Calculated properties

monoclinic arsenic triselenide in P2₁/c, Pt at an interstitial site; DD-RSH-CAM; shortest Pt–Se bond length, q = +2 2.45 Å; shortest Pt–Se bond length, q = 0 2.37 Å; shortest Pt–As bond length, q = -2 2.40 Å